First-principles data

the orthorhombic PrAgZn(031) surface (Imm2) was studied in r2SCAN, where its specific surface energy equals 1.04 J/m^2.
Within r²SCAN+rVV10, the (310) surface of Mn3Pd7 (C2/m) is found to have a specific surface energy of 2.02 J/m^2.
Within r2SCAN, the (211) surface of Al2GeTe (I-42d) is found to have a specific surface energy of 0.74 J/m^2.
Within r2SCAN, the monoclinic Na2Pd2Sb(100) surface (C2/c) is found to have a specific surface energy of 0.70 J/m^2.
the monoclinic FeZrSbO6(011) surface (P21/c) was studied in r2SCAN, where its specific surface energy equals 1.37 J/m^2.
the rhombohedral Bi6VO12(14-50) surface (R-3) was studied in r2SCAN (remark: perhaps lowered by a distortion), where its specific surface energy equals 0.23 J/m^2.
The (111) surface of Na3InS3 (C2/c) was studied in r2SCAN, where its specific surface energy equals 0.33 J/m^2.
The (10-13) surface of LiBaSb (P63/mmc) was studied in r2SCAN (remark: perhaps lowered by a distortion), where its specific surface energy equals 0.61 J/m^2.
Within r²SCAN+rVV10, the monoclinic SnS2O6F2(10-4) surface (P21/c) is found to have a specific surface energy of 0.25 J/m^2.
the monoclinic Lu4Al2O9(011) surface (P21/c) was studied in r²SCAN+rVV10, where its specific surface energy equals 1.67 J/m^2.
the α-CaH2(102) surface was studied in r²SCAN+rVV10, where its specific surface energy equals 0.70 J/m^2.
Within r²SCAN+U, the triclinic SrMgV(PO4)2(-111) surface (P-1) is found to have a specific surface energy of 0.71 J/m^2.
the orthorhombic TiTcB2(201) surface (Pnma) was studied in r2SCAN, where its specific surface energy equals 2.94 J/m^2.
Within r²SCAN+U, the (100) surface of Mg2NiTa2O8 (C2/c) is found to have a specific surface energy of 1.11 J/m^2.
the hexagonal YMgCd(11-20) surface (P-62m) was studied in r2SCAN, where its specific surface energy equals 1.07 J/m^2.
the tetragonal Mg2HgCdSe4(110) surface (I-42m) was studied in r²SCAN+rVV10, where its specific surface energy equals 0.51 J/m^2.
Within r²SCAN+rVV10, the orthorhombic Sc2NiAs(001) surface (Amm2) (spin-restricted) is found to have a specific surface energy of 1.41 J/m^2.
Within r²SCAN+rVV10, the tetragonal MnNi6As(201) surface (P4/mmm) is found to have a specific surface energy of 2.08 J/m^2.
the orthorhombic POBr3(111) surface (Pnma) was studied in r²SCAN+rVV10, where its specific surface energy equals 0.12 J/m^2.
the orthorhombic Mg5ZnN4(201) surface (Pmmn) was studied in r2SCAN, where its specific surface energy equals 1.11 J/m^2.
The (11-3) surface of Zn2TeS (Cm) was studied in r²SCAN+rVV10, where its specific surface energy equals 0.49 J/m^2.
Within r²SCAN+rVV10, the orthorhombic AgZnInTe3(100) surface (C2221) is found to have a specific surface energy of 0.45 J/m^2.
the orthorhombic Gd2ZrO5(011) surface (Cmcm) was studied in r2SCAN, where its specific surface energy equals 1.03 J/m^2.
The (20-21) surface of Sc4SbS3 (P63/mmc) was studied in r2SCAN, where its specific surface energy equals 0.99 J/m^2.
Within r²SCAN+rVV10, the hexagonal BaAu5(11-21) surface (P6/mmm) is found to have a specific surface energy of 0.95 J/m^2.
Within r²SCAN+rVV10, the (221) surface of Ag2CdSiTe3S (Cm) is found to have a specific surface energy of 0.41 J/m^2.
Within r2SCAN, the monoclinic Al4TiO8(20-1) surface (C2/m) is found to have a specific surface energy of 1.05 J/m^2.
the hexagonal Sc6TcBi2(21-30) surface (P-62m) was studied in r2SCAN, where its specific surface energy equals 1.03 J/m^2.
the orthorhombic MgZn2O3(110) surface (Cmc21) was studied in r2SCAN, where its specific surface energy equals 1.27 J/m^2.
Within r2SCAN, the tetragonal HfCuSiAs(102) surface (P4/nmm) is found to have a specific surface energy of 1.36 J/m^2.
the monoclinic Ge5Te6(10-1) surface (C2/m) was studied in r²SCAN+D4, where its specific surface energy equals 0.29 J/m^2.
the monoclinic Ca3Ag4Al7(001) surface (C2/m) was studied in r2SCAN, where its specific surface energy equals 0.98 J/m^2.